SrHoAgTe3 in P2_1/m by r2SCAN+rVV10 => m_e*[010] 0.27 mₑ, effective mass of electrons at an angle of 4° to the crystallographic a axis 0.30 mₑ, electron m* at 4° relative to the a–b plane normal 3.5 mₑ
Ca(N2H4)2(BH4)2 in C2/m by r2SCAN+rVV10 => electron effective mass along a direction 13° from [10−1] 0.50 mₑ, electron effective mass along a direction 29° from [101] 1.1 mₑ, m_e*[010] 1.9 mₑ
silver tricyanomethanide in Ima2 by r2SCAN+rVV10 => effective mass of electrons along the crystallographic a axis 3.7 mₑ, c-axis electron effective mass 11 mₑ, m_e*[010] 19 mₑ
RbAuO2 in Cmcm by r²SCAN => c-axis electron effective mass 0.64 mₑ, m_e*[010] 2.8 mₑ, effective mass of electrons along the crystallographic a axis 4.2 mₑ
C23H22O5 in P1 by r2SCAN+rVV10 => effective mass of electrons along the crystallographic a axis 2.5 mₑ, electron effective mass along a direction 6° from [01−1] 18 mₑ
NaAg2HfF8 in P2/m by r2SCAN+rVV10 => m_e*[010] 40 mₑ
Ag4P2S7 in C2/c by r²SCAN => electron m* at 7° relative to the a–b plane normal 0.64 mₑ, m_e*[010] 0.90 mₑ, effective mass of electrons at an angle of 7° to the crystallographic a axis 1.4 mₑ
Au2Ga2SeS3 in C2 by r²SCAN => electron m* at 14° relative to the a–b plane normal 0.15 mₑ, m_e*[010] 0.27 mₑ, effective mass of electrons at an angle of 14° to the crystallographic a axis 0.45 mₑ